Crystal	Space group	Theory	Result
Cl6Hg3PaTe2	P21/c, monoclinic	r²SCAN+rVV10	average net Bader charge per Hg atom 0.38 e; average net Bader charge per Pa atom 2.49 e; average net Bader charge per Te atom 0.21 e; average net Bader charge per Cl atom -0.67 e
SnCl4·2H2O	Pbcn, orthorhombic	r²SCAN+rVV10 shifted to the HSE06 gap	E_onset (direct absorption, α = 1/μm) 4.63 eV; calculated E_onset − E_g 0.35 eV; E_onset (direct absorption, α = 10/μm) 5.26 eV; direct optical absorption coefficient α at λ = 589 nm 0.00 per μm; ideal PCE at 0.5 μm absorber thickness (direct transitions only) 0.0 %
Np2OCl8	Immm	r²SCAN+rVV10	V/N 32 A^3/atom
Al4La2Pt3Zn	P-4m2, tetragonal	r2SCAN meta-GGA	DOS at E_F with SOC 0.63 per eV per atom; spin-orbit-corrected cohesive energy E_coh 4.92 eV atom⁻¹